First-principles data

* Ag8Zr in I4/mmm: r2SCAN density of states N(E) averaged over approximately EF ± 0.2 eV 0.611 states/eV per atom
* Fe₃Ta₄ in P6/mmm: PBEsol+SOC net magnetization 0.6 μB/atom
* Nb₂O₅ in Pmma, (001) in-plane biaxial strain of +2%: r2SCAN me* 0.57 m_0; vs experiment: Nb2O5 (α): electron mass = 4 m_e (oxygen-deficient, n-type, Seebeck effect)
* SnCo2SeS2 in C2/m: PBEsol bulk modulus B 86 GPa
* In₂TlNaCl₄ in P2/m: PBEsol bulk modulus B 23 GPa
* InCs₃Br₆ in Fm3̄m: PBEsol cell volume per atom 43 Å^3/atom
* HgZnMg₂SSe₃ in Pm, 4 GPa: PBEsol me* 0.11 m_0
* CdPb₄S₅ in R3̄m: PET-MAD-S 1.6 (machine-learned potential) (remark: without LO-TO splitting) maximum zone-center phonon frequency (no LO-TO splitting) 259 cm⁻¹
* H₃Se₂ in P1, 2 GPa: rev-vdW-DF2 calculated smallest valence-to-conduction band gap at the same k-point 2.189 eV
* Be₂Ge₂PSbAs₂ in C2: HSE06 calculated bandgap 1.0 eV
* Cd₂Pb₃S₅ in I4/mmm, biaxially strained by +1.5% in the (100) plane, cell otherwise fixed: HSE06 ⟨dNN⟩ 2.731 angstrom, minimum first-shell distance around Cd 2.591 angstrom, longest Cd bond length in the first coordination shell 2.951 angstrom
* BiAg₃Se₄ in I4̄2m: PBEsol cell volume per atom 27 Å^3/atom